First-principles data

triclinic BaSr3Cu4O6 in P1, #1 | PBEsol | electron effective mass: 0.82 m_e
monoclinic Ca2Hf3O8 in C2/m, #12 | r²SCAN | electron effective mass: 0.99 m_e
Zn4SnSi3P8 in C2 | HSE06 | electron effective mass: 0.37 m_e
rhombohedral SbAt3 in R-3, #148 | optB88-vdW | electron effective mass: 0.38 m_e
rhombohedral HfTeHI in R3m, #160, sheet, N = 2 layers | LDA | electron effective mass: 0.99 m_e
tetragonal CsAuH3 in I4/mmm, #139 | r²SCAN (remark: doubtful) | electron effective mass: 0.41 m_e
monoclinic InAl5As6 in C2, #5 | LDA | electron effective mass: 0.31 m_e
orthorhombic Cd6MgZnS6Se2 in Fmm2, #42 | GLLB-SC | electron effective mass: 0.17 m_e
trigonal Ba2Al3GaO8 in P3, #143 | r²SCAN | electron effective mass: 0.45 m_e
monoclinic Mg2SnGeN4 in Pc, #7 | r²SCAN | electron effective mass: 0.22 m_e
rhombohedral Bi2Se2Te in R3m, #160, sheet, N = 2 layers | r²SCAN+D3(BJ) | electron effective mass: 0.12 m_e
rhombohedral PbSnSSe in R-3m, #166 | HISS (remark: doubtful) | electron effective mass: 0.12 m_e
orthorhombic BaSr2TaN3 in Amm2, #38 | PBEsol | electron effective mass: 0.71 m_e
rhombohedral InSnBr3 in R-3, #148 | r²SCAN (remark: doubtful) | electron effective mass: 0.70 m_e
orthorhombic Ga2AlP2Sb in Imm2, #44 | LDA (remark: doubtful) | electron effective mass: 0.19 m_e
trigonal Pb2SnSeTe2 in P3m1, #156 | SCAN (remark: doubtful) | electron effective mass: 0.13 m_e